r2SCAN + SOC predicts that K2PbCl4F2 (C2/m) has a spin-orbit-induced spin splitting in the valence band of 0.00 meV, a valence-band spin-splitting constant of 0.00 eV Å, a conduction-electron spin splitting of 0.00 meV and a spin-splitting strength α in the conduction band of 0.00 eV Å. r2SCAN meta-GGA predicts that SrCuZn (C2/m) has a density of states at the Fermi level of 0.58 per eV per atom.